Task: estimate the DFT-r2SCAN result for monoclinic Pd$_2$GaTe [P2$_1$/c].
Answer: density 8.94 g/cm³, energy above competing phases 32 meV/atom, cohesive energy 3.83 eV/atom and states at Fermi level 0.33 per eV per atom

Q: What does DFT-HSE06 give for tetragonal ErAgS$_2$ [I4$_1$md] (remark: 4f levels left out)?
A: The computed band gap is 1.90 eV.

Task: estimate the r²SCAN+U+rVV10 result for MnSnI4 [P2/c].
Answer: density 5.02 g/cm³ and energy above competing phases 10 meV/atom

Q: What does r²SCAN+rVV10 give for tetragonal Ti$_2$Ni$_3$Ir$_3$ [P4mm]?
A: The net moment is 0.00 μB per atom.

Task: estimate the a learned potential, on slabs that it relaxed and DFT didn't result for hexagonal Ni$_2$VTe$_3$ [P6$_3$/mmc].
Answer: mean surface energy of the equilibrium shape, from slabs that a learned potential relaxed and DFT didn't 0.543 J/m², share of the equilibrium shape on its main form of face, from slabs that a learned potential relaxed and DFT didn't 90 %, flatness of the equilibrium shape, from slabs that a learned potential relaxed and DFT didn't 1, elongation of the equilibrium shape, from slabs that a learned potential relaxed and DFT didn't 1.04 and sphericity of the equilibrium shape, from slabs that a learned potential relaxed and DFT didn't 0.92

Task: estimate the r²SCAN+rVV10 result for Nb3MoSe8 [Pm].
Answer: computed band gap 0.00 eV

Q: What does r²SCAN+rVV10 give for monoclinic Ag$_2$SnTe$_3$(11$\bar{1}$) surface [Cc] (remark: perhaps lowered by a distortion)?
A: The surface energy is 0.40 J/m².

Task: estimate the DFT-r2SCAN result for the (310) surface of Ho3Ni6Ga2 [Im-3m] (no spin).
Answer: surface energy 1.73 J/m²

Q: What does r²SCAN with spin-orbit coupling give for monoclinic BiTeSe [C2/m]?
A: The inversion energy by r2SCAN (negative if inverted) is 0.27 eV.

Task: estimate the DFT-r2SCAN result for orthorhombic Ag$_2$S(010) surface [Cmcm].
Answer: ionization potential 6.15 eV

Task: estimate the DFT-r2SCAN result for orthorhombic YGe$_3$(111) surface [Cmcm].
Answer: surface energy 0.98 J/m²

Task: estimate the DFT-r2SCAN result for monoclinic Cu$_2$ZrSe$_3$ [C2/m].
Answer: binding energy of a hydrogen-like donor 72.3 meV, orbital radius of a hydrogen-like donor 6.7 Å and static permittivity that screens a point charge 15.1

Task: estimate the DFT-r2SCAN result for tetragonal UPt$_8$(301) surface [I4/mmm].
Answer: surface energy 1.60 J/m²

Q: What does r²SCAN+rVV10 give for monoclinic Cu$_8$Hg$_3$RhSi$_4$Te$_8$Se$_8$ [C2]?
A: The net moment is 0.00 μB per atom.

Task: estimate the r²SCAN+rVV10 result for tetragonal WIn$_{16}$Ga$_{15}$Sb$_{32}$ [I$\bar{4}$m2].
Answer: volume 31.5 Å³ per atom

Q: What does optB86b-vdW give for rhombohedral As$_2$TeSe$_2$ [R$\bar{3}$m]?
A: The density is 5.89 g/cm³ and the energy above competing phases is 46 meV/atom.